First-principles data

Li3SbO4 (space group I-43m) | DD-RSH-CAM with spin-orbit coupling | offset of the lowest direct gap above the band gap calculated with DD-RSH-CAM: 0.04 eV
Cd4OF6 (space group P42/nmc) | DD-RSH-CAM with spin-orbit coupling | offset of the lowest direct gap above the band gap calculated with DD-RSH-CAM: 0.00 eV